{"formula": "AlIn₄N₅", "sg": "R3m", "xc": "PET-OMAD-S (machine-learned potential)", "softest optical mode frequency at q = 0 (negative if unstable) [cm-1]": 52.76}
{"formula": "Cr4N", "sg": "Cmmm", "case": "at 2.5 GPa", "xc": "DFT (PBEsol)", "softest optical mode frequency at q = 0 (negative if unstable) [cm-1]": 62.45}
{"formula": "stannite ZnCu₂GeTe₄", "xc": "r2SCAN meta-GGA", "softest optical mode frequency at q = 0 (negative if unstable) [cm-1]": 55.31}
{"formula": "Al₂GaScN₄", "sg": "Cmmm", "case": "uniaxial [100] strain of +1.5%", "xc": "DFT (PBEsol)", "softest optical mode frequency at q = 0 (negative if unstable) [cm-1]": 162.9}
{"formula": "TiRuCu", "sg": "I4mm", "xc": "PET-MAD-S 1.6 (machine-learned potential)", "softest optical mode frequency at q = 0 (negative if unstable) [cm-1]": 169.0}
{"formula": "cinnabar (HgS)", "sg": "P3221", "case": "+3% biaxial strain in the (0001) plane", "xc": "PET-OMAD-S+D3(BJ) (machine-learned potential)", "softest optical mode frequency at q = 0 (negative if unstable) [cm-1]": 34.44}
{"formula": "Al₂NbNi", "sg": "P4/mmm", "xc": "DFT (PBEsol)", "softest optical mode frequency at q = 0 (negative if unstable) [cm-1]": 135.0, "phonon contribution to the basal-plane electrical resistivity at 300 K [micro-ohm cm]": 15.84, "c-axis resistivity due to electron-phonon scattering at 300 K [micro-ohm cm]": 15.26, "λ_e-ph": 0.272, "electron mean free path (EMFP) at 300 K [nm]": 7.688}
{"formula": "W3VC4", "sg": "Amm2", "xc": "PET-MAD-S 1.6 (machine-learned potential)", "softest optical mode frequency at q = 0 (negative if unstable) [cm-1]": 178.2}